1. pristine ruthenium (0001) substrate, surface Ru atom (bonded to 9 Ru, and to C of the adsorbate; 0.1 Å above the adsorbate-free surface's top heavy atom) beside reacted Mo(C6H6)2 (split into C12H10Mo (on Ru) and 2 × H (on Ru)), surface concentration Γ = 0.99 nm⁻²: r2SCAN ΔSCF on r2SCAN+rVV10 geometries (remark: its lab check passed, but had no case like this; other products may be lower) Ru 3d5/2 BE (vs. EF, one-point calibration to experiment) 279.65 eV, binding energy offset of the ruthenium 3d5/2 photoemission peak from the substrate's own peak -0.34 eV, Ru 3d5/2 initial-state shift vs. the substrate line -0.27 eV, screening component of the substrate-referenced ruthenium 3d5/2 binding-energy shift -0.07 eV